r2SCAN+rVV10 gives SnCl4/Cu(111), clean surface (coverage 1.14 per nm², reacted: split into SnCl2 (on Cu) and 2 × Cl (on Cu), 2 Sn-Cl bonds opened) a shortest adsorbate–surface Sn–Cu distance of 2.71 Å and a shortest adsorbate–surface Cl–Cu distance of 2.36 Å.